Simulation summary

LaAu2Al2 (I4/mmm) by r2SCAN meta-GGA → principal component of the electric field gradient at the gold site 4.14 ×10²¹ V/m², η of the EFG at Au 0.00